[r²SCAN+rVV10] Si0.5Ge0.5(100) dimer row with OH on Si and H on Ge in every dimer, alternating side to side, gain peak (mostly the antisymmetric Si-O stretch of O bonded to two Si) in the infrared difference spectrum (after less before, reacting groups only, field normal to the surface, 20 cm-1 line width) of the step O-H* + SiMe3(NMe2) → O-SiMe3* + HNMe2, 1.2 nm² supercell (remark: not checked against measurements; one random arrangement of the alloy; the product may have lower forms): increase in I_IR per cell, reported as one line of the same peak amplitude = 190 km/mol
[r²SCAN+rVV10] W(110) (clean), gain peak (mostly the antisymmetric C-H stretch of CH3 bonded to C; the higher in wavenumber of 2 such) in the infrared difference spectrum (after less before, reacting groups only, field normal to the surface, 20 cm-1 line width) of the step Ru(dmbd)(CO)3 → Ru(dmbd)(CO)2* + CO* (dmbd = 2,3-dimethylbutadiene), 1.1 nm² supercell (remark: not checked against measurements; the product may have lower forms): increase in I_IR per cell, reported as one line of the same peak amplitude = 2.8 km/mol
[r²SCAN+rVV10] AlN(10-10) passivated with one OH group on every outermost Al and one H atom on every outermost N, gain peak (mostly the rock of CH3 bonded to N; the higher in wavenumber of 2 such) in the infrared difference spectrum (after less before, reacting groups only, field normal to the surface, 20 cm-1 line width) of the step O-H* + Hf(NMe2)4 → O-Hf(NMe2)3* + HNMe2, 0.9 nm² supercell (remark: not checked against measurements; noisy force constants; the product may have lower forms): increase in I_IR per cell, reported as one line of the same peak amplitude = 13 km/mol
[r²SCAN+rVV10] OH-terminated α-cristobalite SiO2(101) with 4.9 single Si-OH groups per nm², gain peak (mostly the O-H stretch of OH bonded to Si; the higher in wavenumber of 2 such) in the infrared difference spectrum (after less before, reacting groups only, field normal to the surface, 20 cm-1 line width) of the step O-SiMe3* + Al2Me6 → O-Al2Me5* + SiMe4 (earlier: SiMe3(NMe2) binds at O-H and loses NMe2 as HNMe2), 1.6 nm² supercell (remark: not checked against measurements; the product may have lower forms): increase in I_IR per cell, reported as one line of the same peak amplitude = 34 km/mol
[r²SCAN+rVV10] H-terminated Si(100)-(2×1) (one H per dimer atom), gain peak (mostly the O-C stretch of CH3 bonded to O) in the infrared difference spectrum (after less before, reacting groups only, field normal to the surface, 20 cm-1 line width) of the step Si-H* + SiPh(OMe)3 → Si-SiPh(OMe)2* + MeOH, 1.2 nm² supercell (remark: not checked against measurements; the product may have lower forms): increase in I_IR per cell, reported as one line of the same peak amplitude = 36 km/mol
[r²SCAN+rVV10] α-Al2O3(0001) (hydroxylated, bridging OH: 15.3 nm⁻²), gain peak (mostly the O-H stretch of weakly hydrogen-bonded OH bonded to two Al) in the infrared difference spectrum (after less before, reacting groups only, field normal to the surface, 20 cm-1 line width) of the step O-SiMe3* + TiCl4 → O-TiCl3* + SiMe3Cl (earlier: SiMe3(NMe2) binds at O-H and loses NMe2 as HNMe2), 1.4 nm² supercell (remark: not checked against measurements; the product may have lower forms): increase in I_IR per cell, reported as one line of the same peak amplitude = 46 km/mol